First-principles data

Within SevenNet-0 (machine-learned potential), MgCu₃O₄ (space group Cmmm) is found to have a cell volume per atom of 10 Å^3/atom.

Molybdenum-site vanadium in TiMo₂AlC₂ (space group P6₃/mmc) (6.25% V) was studied in r²SCAN (remark: doubtful: the average over energy may be far from the value at the Fermi level itself, and can even change the other way), where its DOS within ~0.4 eV of EF equals 0.431 states/eV per atom.

CuZnHgBSe4 (space group C2) was studied in evGW0@r2SCAN, where its calculated bandgap equals 0.9 eV.

Ge_{Sb} in Y₂Pd₆Sb₃ (space group P31m) (1 in 9) was studied in r²SCAN, where its energy of substitution equals -0.3 eV.